| Formula | Space group | Case | Theory | Work function φ [eV] |
|---|---|---|---|---|
| U$_2$SbN$_2$ | #139 | (101) surface, 3.6 Å thick layer | PBEsol | 2.62 |
| FeRhNi$_2$ | #139 | (100) surface, 8.9 Å thick layer | LDA | 5.08 |
| VPt4Pd2 | C2/m | (110) surface, 10.5 Å film | PBEsol | 5.19 |
| Hf3CoGe2 | Pnma | (100) surface, 15.8 Å film | r²SCAN+rVV10 | 4.30 |